DFT-r2SCAN predicts that Fe2InCrSe6 (P21/m, monoclinic) (remark: the magnetic order is undecided) has a maximum local magnetic moment of 3.47 μ_B, a magnetization of 0.14 T, an unsigned degree of spin polarisation at EF of 1 % and a ferromagnetic stabilization energy relative to the lowest competing magnetic order of -202 meV per magnetic atom.

r²SCAN+rVV10 predicts that Cs3VAs2 (C2/c, monoclinic) has a maximum local magnetic moment of 1.69 μ_B, a magnetization of 0.10 T, an unsigned degree of spin polarisation at EF of 78 % and a ferromagnetic stabilization energy relative to the lowest competing magnetic order of 8 meV per magnetic atom.

r²SCAN+U gives ZnNi2Co2O5 (R-3m) a maximum local magnetic moment of 2.60 μ_B, a magnetization of 0.00 T and a ferromagnetic stabilization energy relative to the lowest competing magnetic order of -72 meV per magnetic atom.

r²SCAN+rVV10 predicts that Gd(OH)2Cl (P4mm, tetragonal) has a maximum local magnetic moment of 6.83 μ_B, a magnetization of 0.00 T and a ferromagnetic stabilization energy relative to the lowest competing magnetic order of -2 meV per magnetic atom.

DFT-r2SCAN gives Mg3Fe9Cr4O24 (P1, triclinic) a maximum local magnetic moment of 3.71 μ_B, a magnetization of 0.00 T and a ferromagnetic stabilization energy relative to the lowest competing magnetic order of -209 meV per magnetic atom.

DFT-r2SCAN predicts that Cd2Ir2O7 (Fd-3m) (remark: the magnetic order is undecided) has a maximum local magnetic moment of 0.45 μ_B, a magnetization of 0.08 T and an unsigned degree of spin polarisation at EF of 30 %.

DFT-r2SCAN predicts that maricite-type sodium iron phosphate has a maximum local magnetic moment of 3.36 μ_B, a magnetization of 0.00 T and a ferromagnetic stabilization energy relative to the lowest competing magnetic order of -5 meV per magnetic atom.

r²SCAN+rVV10 predicts that brucite-type cobalt hydroxide has a maximum local magnetic moment of 2.59 μ_B, a magnetization of 0.00 T and a ferromagnetic stabilization energy relative to the lowest competing magnetic order of -2 meV per magnetic atom.